First-principles data

formula & case & method & remark & binding energy offset of the indium 3d5/2 photoemission peak from the substrate's own peak [eV] \\
\hline
hydroxylated bixbyite In$_2$O$_3$(111) surface with 3.4 bridging OH groups per nm² & surface In atom (bonded to 5 O; 1.5 Å below the adsorbate-free surface's top heavy atom) beside the adsorbed product of the step O-GaMe2* + H2O → O-GaMe(OH)* + CH4 (earlier: GaMe3 binds at O-H and loses Me as CH4), at a coverage of 0.56/nm² & HSE06 ΔSCF on r2SCAN+rVV10 geometries & its lab check passed, but had no case like this; the product may have lower forms & 0.56 \\